Calculated properties

According to PBEsol ΔSCF on r2SCAN+rVV10 geometries, a surface Rh atom (bonded to 9 Rh, and to N of the adsorbate; 0.1 Å above the adsorbate-free surface's top heavy atom; one of 2 alike) beside the adsorbed product of the step NH2* → NH* + H* (earlier: NH2 is adsorbed alone) on bare Rh(111) (coverage 1.01 per nm²) (remark: the product may have lower forms) has a core-level Rh 3d5/2 binding energy (from the Fermi level, calibrated to one measured line) of 307.14 eV and a core-level Rh 3d5/2 binding-energy shift (relative to the substrate's own line) of -0.08 eV.